Formula, Space group, System, Theory, Remark, Formation energy [eV]
Ta2MoVS8, Pmm2, "neutral v_S defect (next to 1 Mo and 2 Ta), 24-atom supercell, elemental reference states", PET-OMat-S (machine-learned potential), doubtful: it includes the strain energy of another functional's geometry, 2.74
Y3GaO, Pm-3m, "neutral Ga_Y defect, 40-atom supercell, elemental reference states", PBEsol, -, 1.44
HfSn3S6Se2, C2/m, "neutral F_i defect, 24-atom supercell, elemental reference states", r2SCAN, -, -2.04
W2MoSe2Te4, P-6m2, "neutral W_Te defect (site 2 of 2), 36-atom supercell, elemental reference states", HSE06, doubtful: it includes the strain energy of another functional's geometry, 5.11
VMnIrNi, Pmmm, "neutral Mn_Ir defect, 32-atom supercell, elemental reference states", PBEsol, doubtful, 1.04
TiFeSi, P-62m, "neutral V_Fe defect, 27-atom supercell, elemental reference states", BEEF-vdW, doubtful: it includes the strain energy of another functional's geometry, 1.95
Ti6CuAl, P-6m2, "neutral Ti vacancy (site 2 of 2), 24-atom cell, from the pure elements", PET-MAD-S 1.6 (machine-learned potential), -, 2.14
PdNi2Si2, P4/mbm, "neutral Pd_Ni defect, 30-atom supercell, elemental reference states", LDA, doubtful: it includes the strain energy of another functional's geometry, 0.16
Cr3N, P312, "neutral Cr_N defect, N-rich environment, 24 atoms per supercell", PET-MAD-S 1.6 (machine-learned potential), -, 6.03
Ba8Pd3P, R-3m, "neutral V_Pd defect, 24-atom supercell, elemental reference states", r2SCAN+SOC, doubtful: it includes the strain energy of another functional's geometry, 1.29
TiAgCuAl, P4mm, "neutral V_Al defect, 32-atom supercell, elemental reference states", MACE-MPA-0 (machine-learned potential), -, 2.19
Ag2GeTe3, Cm, "neutral Ag_Ge defect, 30-atom supercell, elemental reference states", HSE06, doubtful: it includes the strain energy of another functional's geometry, 1.13